formula  system  method  remark  percolation barrier for migration, referenced to the deepest site, charge +1 [eV]
H at an interstitial site in amorphous In-Si oxide (In:Si = 5:1 at. ratio)  sample #6, 155 atoms  DD-PBE0  a learned potential made the glass; the activation energy is too high, to judge by measurements on In-Ga-Zn oxides  1.71